Simulation summary

Calculations on a polar Pca2_1 Hf0.5Zr0.5O2(001) slab between the (110) faces of two tungsten electrodes shorted together (8 cation planes thick, ordered alloy, bcc W strained to fit the film, abrupt single-domain model, polarization counted from cubic fluorite, with Nb in place of all the outermost cations and 1/2 O added for each outermost cation at its top interface, polarized toward the top interface) with PBEsol on r2SCAN+rVV10 geometries (remark: not checked against measurements) yield a shift of the top interface's electron barrier from the stoichiometric interface's of -0.36 eV.